Crystal & Theory & Remark & d$_{NN}$(Co–N), q = +1 [Å] & Co Bader charge, charge state +1 [e] & μ$_{spin}$, net, at charge 0 [μB] & d$_{NN}$(Co–N), q = 0 [Å] & Co Bader charge, charge state 0 [e] & μ$_{spin}$, net, at charge -1 [μB] \\
\hline
Co on B's site in free-standing monolayer h-BN & HSE06 & such sites, shapes and spins missed their lab check & 1.77 & 1.28 & 0.0 & 1.75 & 1.13 & 3 \\